First-principles data

| formula | system | functional | remark | piezoelectric constant e33 [C/m²] | piezoelectric constant e31 [C/m²] | piezoelectric constant e32 [C/m²] | piezoelectric constant e15 [C/m²] | piezoelectric constant e24 [C/m²] |
|---|---|---|---|---|---|---|---|---|
| Hf0.5Zr0.5O2:(Al,H) in the polar Pca2₁ phase, 3.12% cation-site Al and 1.56% anion-site H | 0 GPa, Zr16Hf15AlO63H quasirandom supercell, single configuration, single domain, 1-axis on the long axis, 3-axis on the polarization vector as defined from cubic fluorite | HSE06 | not checked against measurements | -1.49 | -1.96 | -1.59 | -0.34 | 0.60 |